Simulation summary

## LiRaPt2Al2 (Cmmm), (010) surface
r²SCAN+rVV10 results
surface energy γ: 0.61 J/m2

## tetragonal LaAgSi (I41md)
PBEsol results
net magnetic moment μ: 0.00 μB per atom

## tetragonal Sr2MgO2Cl2 (I4/mmm)
r2SCAN results
formation energy: -2.92 eV atom⁻¹

## AlGaAs2 region 1.1 µm thick with a doping level of 1 × 10¹⁵ cm⁻³
VASP (mBJ) results
remark: an upper limit
log₁₀ of the tunnelling current density J_t at the breakdown voltage: -20 A/cm²

## TiCu2Si2 (Immm)
r2SCAN results
formation energy: -0.30 eV atom⁻¹

## monoclinic InGaO2Cl2 (P2/c)
r²SCAN+rVV10 results
mass density: 4.53 g/cm³
formation energy with respect to competing phases: 66 meV/atom
crystal binding energy relative to isolated atoms: 4.08 eV atom⁻¹

## trigonal Li4TeI2 (P-3m1), (0001) surface plane
r²SCAN+rVV10 results
surface energy γ: 0.08 J/m2

## CN|Si4|CH3 at −2.5% strain with 19×10¹² electrons per cm²
VASP (PBE, rigid bands) results
Stark-induced change in the band gap: -37 meV
gate voltage: -1.76 V
capacitance equivalent thickness: 1.79 nm

## K2MgCl4 (I4/mmm)
r²SCAN+rVV10 results
cell volume per atom: 26.5 A^3/atom

## In2O3: In2O3 with 1 Ga, 1 Sn and 1 H added, and 2 In and 1 O removed, in charge state +2, structure adae2e
Our DFT code (PBEsol) results
net change in energy since the start: -0.68 eV

## tetragonal CaNiN (P42/mmc), (001) surface plane, alternative termination, non-spin-polarized
r2SCAN results
surface energy γ: 1.79 J/m2

## Rh2TiSn (I4/mmm)
r2SCAN results
cell volume per atom: 15.5 A^3/atom

## orthorhombic LiZn2GaO4 (Cmc21)
r2SCAN results
net magnetic moment μ: 0.00 μB per atom

## Zr2TlC (P63/mmc), (0001) surface
r²SCAN+rVV10 results
surface energy γ: 1.90 J/m2

## HfO2: monoclinic HfO2 with 3 O added, in charge state −2, structure 2a8e43
Our DFT code (PBEsol) results
net change in energy since the start: -0.66 eV

## crystal of WS2 grown at anion share 0.7 and a temperature of 700 °C, with niobium doping of 10^20.4 per cm³
VASP (PBEsol) results
log₁₀ of the valence-band hole concentration in cm⁻³: 20.40
supersaturation (μ − μ_sat): -0.117 eV

## GaSe, doped with 10^17.5 cm⁻³ Cd, grown at 600 °C with anion share 1
VASP (PBEsol with hybrid band edges) results
log₁₀ of the valence-band hole concentration in cm⁻³: 16.54
log10 of the compensating charge density in cm⁻³: 16.63
log₁₀(solubility/cm⁻³): 16.54
supersaturation (μ − μ_sat): 0.315 eV

## Si: silicon with 1 H added and 2 Si removed, in charge state −1, structure 99f872
Our DFT code (PBEsol) results
net change in energy since the start: -0.97 eV

## ZrN/1.8 nm HfO2/0.7 nm SiO2 gate stack with 1 Zr in the cap plane, 3 N in the oxygen plane, 4 Hf in the contact plane and 4 C in the second plane
drift-diffusion with the PBEsol barrier (HSE06 oxide band edges) results
threshold gate voltage: -0.152 V

## tetragonal LaRu2BeGa2 (P4/mmm)
r2SCAN results
formation energy: -0.51 eV atom⁻¹

## orthorhombic CaInCl3 (Cmcm)
r2SCAN results
theoretical smallest valence-to-conduction band separation at the same k-point: 3.92 eV

## cubic LiLa2Ir (Fm-3m), (100) surface plane
PBE results
E_vac − E_F: 2.75 eV

## Th2Ni4Cu4P (Amm2)
r2SCAN results
mass density: 10.01 g/cm³
formation energy with respect to competing phases: 75 meV/atom
crystal binding energy relative to isolated atoms: 4.94 eV atom⁻¹
N(E_F): 0.60 per eV per atom

## AlIn3Sb4 with +0.7% applied strain
golden rule with model ε(q) on k·p from HSE with spin-orbit coupling, exact exchange interpolated by composition results
log10 of the direct electron Auger coefficient C_n: -29.58 cm⁶/s
log10 of the direct Auger recombination coefficient for holes: -29.40 cm⁶/s